DFT results

- NaLiTaNbO6 (space group R3): SevenNet-0 (machine-learned potential) Θ_D (elastic) 432.7 K
- HfZrZn (space group I4mm): DFT (PBEsol) Θ_D (elastic) 274.0 K
- TiRhCoAl (space group P4mm): DFT (PBEsol) Θ_D (elastic) 446.4 K
- BaSrZrSnO6 (space group I-4): rigid-ion Morse (force field) (remark: doubtful) Θ_D (elastic) 531.5 K
- LiPbOI (space group C2/m): DFT (PBE) Θ_D (elastic) 133.8 K
- Cd2HfTiO6 (space group R3): SevenNet-l3i5 (machine-learned potential) Θ_D (elastic) 424.5 K
- La2NiSnO6 (space group P21/c): DFT (PBE) Θ_D (elastic) 402.9 K
- ZnCdO2 (space group P4/mmm): r2SCAN meta-GGA Θ_D (elastic) 418.5 K
- Ga2PAs (space group Pmn2_1): r2SCAN meta-GGA Θ_D (elastic) 392.8 K
- Cd4Se3S (space group P-43m): Stillinger-Weber (force field) Θ_D (elastic) 271.1 K
- L12 AgPd3: DFT (PBE) Θ_D (elastic) 260.0 K
- CdHg3Zn4Se8 (space group R3m): Stillinger-Weber (force field) Θ_D (elastic) 217.8 K
- BaSrZr2O6 (space group Cmcm): MACE-MPA-0+D3(BJ) (machine-learned potential) Θ_D (elastic) 504.2 K
- Mg2AlIn (space group P2/m): PET-MAD-S 1.6 (machine-learned potential) Θ_D (elastic) 310.4 K
- Zr4CN3 (space group C2/m): DFT (PBEsol) Θ_D (elastic) 697.1 K
- InSc2AlO6 (space group R3): SevenNet-l3i5 (machine-learned potential) Θ_D (elastic) 605.2 K
- FeCo2Pd3 (space group Cm): SevenNet-0 (machine-learned potential) (remark: doubtful: it relaxed to a cell whose proportions differ from the given one's by over 8%) Θ_D (elastic) 281.9 K
- ZrVZn (space group Imma): PET-OMat-S (machine-learned potential) Θ_D (elastic) 375.9 K
- Na3TaSb2O9 (space group P-3m1): SevenNet-l3i5 (machine-learned potential) Θ_D (elastic) 618.4 K
- CeZr3O8 (space group Pm-3m): DFT (PBE) Θ_D (elastic) 557.3 K, hole eff. mass (directional harmonic avg.) 1.584 m0
- HfGe2Si3N8 (space group Cm): PET-OMat-S (machine-learned potential) Θ_D (elastic) 773.5 K
- In2GaAlO6 (space group R3): SevenNet-0 (machine-learned potential) Θ_D (elastic) 488.9 K
- ScInSiGeO7 (space group P1): MACE-MPA-0 (machine-learned potential) Θ_D (elastic) 501.8 K
- LiMgCo12P8 (space group P-6m2): PET-OMat-S (machine-learned potential) Θ_D (elastic) 571.0 K
- Zr3TiO8 (space group C222): rigid-ion Morse (force field) Θ_D (elastic) 546.6 K
- SnPbS2 (space group P4/mmm): r2SCAN meta-GGA Θ_D (elastic) 252.2 K
- GeSc2SeS3 (space group Imm2): PET-OMAD-S (machine-learned potential) Θ_D (elastic) 383.4 K
- B4Sb3As (space group P-43m): DFT-LDA Θ_D (elastic) 522.1 K
- Cd3HgSe4 (space group P-43m): DFT (PBE) Θ_D (elastic) 167.1 K
- VNbC2 (space group C2/m): PET-OMAD-S (machine-learned potential) Θ_D (elastic) 727.8 K
- RuIr (space group P4/mmm): PET-OMAD-S (machine-learned potential) Θ_D (elastic) 520.5 K
- BaEuO2 (space group P4/mmm): DFT (PBE) Θ_D (elastic) 313.9 K